Simulation summary

[rMS-RPBEl] SrNiSi [P4/nmm], neutral Ni interstitial, 24-atom cell: density of states within about 0.4 eV of the Fermi energy = 0.613 states/eV per atom
[HSE06 hybrid DFT] Ca2Ru2O7 [Fd-3m], Li substituting for Ca, 1 in 8 (remark: doubtful: the cell isn't fully relaxed): density of states within about 0.4 eV of the Fermi energy = 0.360 states/eV per atom
[mBEEF] ZrNi2Si2 [P4/nmm]: density of states within about 0.4 eV of the Fermi energy = 0.453 states/eV per atom
[HSE06 hybrid DFT] cubic PtCu3 [Pm-3m, no. 221], Pd incorporated on the Pt sublattice, 1/8 substitution: density of states within about 0.4 eV of the Fermi energy = 0.274 states/eV per atom
[HSE06 hybrid DFT] A15 V3Au [Pm-3n, no. 223], Y incorporated on the Au sublattice, 1/8 substitution: density of states within about 0.4 eV of the Fermi energy = 0.754 states/eV per atom
[DFT (PBEsol)] rhombohedral Sc2IrCo3 [R-3m, no. 166], neutral antisite Sc on the Ir sublattice, 24-atom supercell: density of states within about 0.4 eV of the Fermi energy = 1.187 states/eV per atom
[HSE12] tetragonal Ru2Al3 [I4/mmm, no. 139]: density of states within about 0.4 eV of the Fermi energy = 0.172 states/eV per atom
[DFT-LDA] orthorhombic ScB2C [Pmma, no. 51], N incorporated on the C sublattice, 1/8 substitution: density of states within about 0.4 eV of the Fermi energy = 0.253 states/eV per atom